Calculated properties

r2SCAN+rVV10 run on 5-layer stack of WS2 in AbA BcB CaC AbA BaB stacking, sites lettered from the bottom, anions in capitals (remark: not checked against measurements) finished: average electrostatic potential at the atoms of layer 5 relative to those of layer 4 (layers numbered from the bottom) = -7.5 mV, net electron transfer from layer 4 to the overlying layer 5 = 0.05 ×10¹² cm⁻²
r2SCAN+rVV10 run on 5-layer stack of BN in Ab Ca Ab Ca Ab stacking, sites lettered from the bottom, anions in capitals (remark: not checked against measurements) finished: average electrostatic potential at the atoms of layer 5 relative to those of layer 4 (layers numbered from the bottom) = 90.2 mV, net electron transfer from layer 4 to the overlying layer 5 = -2.98 ×10¹² cm⁻²
r2SCAN+rVV10 run on 8-layer MoS2 nanosheet with atomic planes ordered AbA BcB CaC AbA BcB CaC AbA BcB from bottom to top, sites lettered from the bottom, anions in capitals (remark: not checked against measurements) finished: average electrostatic potential at the atoms of layer 5 relative to those of layer 4 (layers numbered from the bottom) = -57.5 mV, net electron transfer from layer 4 to the overlying layer 5 = 1.80 ×10¹² cm⁻², average electrostatic potential at the atoms of layer 6 relative to those of layer 5 (layers numbered from the bottom) = -57.4 mV, net electron transfer from layer 5 to the overlying layer 6 = 1.80 ×10¹² cm⁻², average electrostatic potential at the atoms of layer 7 relative to those of layer 6 (layers numbered from the bottom) = -57.4 mV, net electron transfer from layer 6 to the overlying layer 7 = 1.79 ×10¹² cm⁻²
r2SCAN+rVV10 run on multilayer WSe2 with 5 layers in AbA-BaB-AbA-BaB-AbA registry, sites lettered from the bottom, anions in capitals (remark: not checked against measurements) finished: average electrostatic potential at the atoms of layer 5 relative to those of layer 4 (layers numbered from the bottom) = -7.1 mV, net electron transfer from layer 4 to the overlying layer 5 = 0.10 ×10¹² cm⁻²